intermediate in the aqueous cleavage of the P-O bond of PO(OH)2-OSi(OH)3 (a cluster model of phosphosilicate glass) by F⁻, 3 further explicit waters, etchant at 1 mol/L, associative path; at this point: adduct by B3LYP-D4/C-PCM → phosphorus–oxygen separation along the bond to the leaving group 1.702 Å, P–F distance to the incoming group 1.784 Å, bond angle between the newly attached and departing groups 170 °
gaseous P(OEt)2, name: diethoxophosphorus by ωB97X-D3(BJ) → center-to-ligand P-O separation 1.630 Å, ∠O–P–O 103 °
gaseous P(OMe)⁺, doublet, cation of: methoxophosphorus by ωB97X-D3(BJ) → distance between P and O 1.514 Å
gaseous POBr⁻, doublet, anion of: bromooxophosphorus by ωB97X-D3(BJ) → distance between P and O 1.505 Å, distance between P and Br 2.460 Å, Br–P–O valence angle 108 °